Calculated properties

Task: estimate the rev-vdW-DF2 result for the band of the C-H stretch of CH3 bonded to N (2 modes per cell) at the reacting site before the step O-H* + O-SiMe2(NMe2)* → (O)2SiMe2* + HNMe2 (earlier: SiMe2(NMe2)2 binds at O-H and loses NMe2 as HNMe2) on amorphous SiO2 with 4.1 OH/nm² (computational cell 1.5 nm² in area) (remark: such values missed their lab check in r2SCAN+rVV10; one small patch, and a learned potential made the glass).
Answer: harmonic band position averaged over modes with intensities as weights 2965 cm^-1

Task: estimate the r2SCAN+rVV10 result for the band of the rock of SiH3 bonded to Si (2 modes per cell) at the reacting site after the step Si2H6(g) → SiH3* + SiH3* (at the two atoms of one dimer (bare Si and bare Ge)) on otherwise hydrogen-saturated 2×1 silicon (001) surface (computational cell 2.4 nm² in area) (remark: the product may have lower forms).
Answer: harmonic band position averaged over modes with intensities as weights 524 cm^-1 and harmonic wavenumber with deuterium substituted for hydrogen 411 cm^-1

Task: estimate the r2SCAN+rVV10 result for the band of the N-H stretch of weakly hydrogen-bonded NH bonded to two Si (one mode per cell) at the reacting site before the step N-MoF5* + NH3 → N-MoF4(NH2)* + HF (earlier: MoF6 binds at N-H and loses F as HF; one surface proton had also moved) on (0001) face of beta-Si3N4 carrying 6.0 NH2 sites and 6.0 NH sites per nm² (computational cell 1.5 nm² in area) (remark: such values missed their lab check in r2SCAN+rVV10).
Answer: harmonic frequency 3358 cm^-1 and harmonic wavenumber with deuterium substituted for hydrogen 2454 cm^-1